Computed values

crystal & space group & system & functional & remark & energy of substitution [eV] \\
\hline
orthorhombic Mg$_3$HgSe$_4$ & Pmn2$_1$ & Au$_{Hg}$, 1 in 4 & DFT-r2SCAN & - & 1.7 \\
orthorhombic Y$_2$Ir$_3$PdGa$_4$ & C222 & Co$_{Ir}$ (4-fold site), 1 in 9 & mBEEF & doubtful: it includes the strain energy of another functional's geometry & 0.9 \\
rhombohedral Ga$_4$Al$_3$P$_7$ & R3 & As$_{P}$ (site 3 of 3), 1 in 21 & DFT-HSE06 & - & 0.2 \\
orthorhombic PdSi$_2$P$_3$ & Imm2 & S$_{P}$ (next to 2 Pd and 2 Si), 1 in 15 & WC & doubtful: it includes the strain energy of another functional's geometry & 0.0 \\
trigonal V$_2$W$_3$C$_2$N$_3$ & P3m1 & Sb$_{W}$ (site 3 of 3), 1 in 12 & DFT-PBEsol & - & 6.0 \\
InGaS3 & P61 & Pb substituting for In, 1 in 6 & DFT-PBEsol & - & 1.3 \\
cubic MoCr$_4$Pt & F$\bar{4}$3m & Fe$_{Cr}$, 1 in 16 & DFT-r2SCAN & doubtful & 0.1 \\
tetragonal HfPt$_6$Cu & P4/mmm & Mn$_{Cu}$, 1 in 4 & r2SCAN+rVV10 & - & -1.5 \\
Cu2ZnSnSe4 & I-42m & Bi substituting for Cu, 1 in 10 & MACE-MPA-0 (machine-learned potential) & - & 1.3 \\
cubic Rb$_2$NbCl$_6$ & Fm$\bar{3}$m & S$_{Cl}$, 1 in 24 & DFT-PBEsol & - & 0.7 \\
orthorhombic Nb$_5$Si$_3$ & Fmmm & Ir$_{Si}$ (10-fold site), 1 in 12 & DFT-r2SCAN & doubtful & 1.2 \\
trigonal Ga$_4$Al$_4$Te$_3$Se$_5$ & P3m1 & P$_{Te}$ (site 1 of 3), 1 in 9 & r2SCAN+D3(BJ) & - & 1.0 \\
monoclinic In$_4$NP$_2$As & Pm & Si$_{As}$, 1 in 4 & DFT-PBEsol & - & 1.4 \\
Pt3In2 & P63/mmc & Hf substituting for In (site 2 of 3), 1 in 16 & MACE-MPA-0 (machine-learned potential) & - & -1.2 \\
trigonal Ba$_5$V$_5$O$_{14}$ & P$\bar{3}$m1 & Mo$_{V}$ (site 2 of 3), 1 in 5 & DFT (LDA) & doubtful: it includes the strain energy of another functional's geometry & 1.9 \\
monoclinic Ni$_3$Ge$_2$ & P2/c & As$_{Ge}$ (6-fold site), 1 in 12 & DFT (LDA) & doubtful: it includes the strain energy of another functional's geometry & 0.3 \\
tetragonal Pt$_2$Pd$_3$ & I4/mmm & Au$_{Pd}$ (next to 8 Pd and 4 Pt), 1 in 15 & DFT-HSE06 & - & -0.1 \\
palmierite-type Ba$_3$V$_2$O$_8$ & - & Rb$_{Ba}$ (6-fold site), 1 in 6 & r2SCAN+rVV10 & - & 5.7 \\
alpha-GeTe & R3m & In substituting for Ge, 1 in 27 & DFT-PBEsol & doubtful & -0.2 \\
tetragonal Pt$_4$GaSi & P4/mmm & Cu$_{Ga}$, 1 in 4 & DFT-HSE06 & - & 2.1 \\
rhombohedral Ni$_3$Au$_3$Te$_8$ & R$\bar{3}$m & In$_{Au}$ (6-fold site), 1 in 6 & SOGGA & - & -0.1 \\
Sc4CNSe2 & P2/m & V substituting for Sc (next to 2 C and 1 N), 1 in 16 & DFT-PBEsol & - & 1.9 \\
monoclinic InAl$_2$BP$_4$ & C2 & Ga$_{B}$, 1 in 6 & SevenNet-l3i5 (machine-learned potential) & - & -2.0 \\
MgNiP & P4/nmm & Al substituting for Mg, 1 in 16 & r2SCAN+rVV10 & - & 0.6 \\